formula  case  functional  remark  result
nonpolar o-phase (Pbcn) HfO2 (010) film with 8 layers of metal ions and vacuum on both sides  indexed on a 4.9 × 5.7 × 5.2 Å cell, bare  r²SCAN+rVV10  not checked against measurements; the k-mesh can miss a band edge  mean IE of the two faces 7.30 eV; electron affinity E_vac − E_C (avg. of both sides) 2.64 eV; calculated band gap (counting any surface states) 4.66 eV
unsupported (110) nanosheet comprising 6 cationic layers of t-ZrO2 (P42/nmc)  indexed on a 3.6 × 3.6 × 5.2 Å cell, with 1 NH3 taken up on each face per 26 Å² cell  r²SCAN+rVV10  not checked against measurements; it may have no barrier to the lower form; sensitive to the arrangement of H; only metastable; the k-mesh can miss a band edge  depth of the valence band maximum below the higher of the two surface vacuum levels 6.23 eV; surface ionization potential on the side where the vacuum level lies lower 6.18 eV; electron affinity (EA) at the higher-vacuum-level face 2.09 eV; electron affinity E_ea of the termination with the lower vacuum energy 2.04 eV; calculated band gap (counting any surface states) 4.13 eV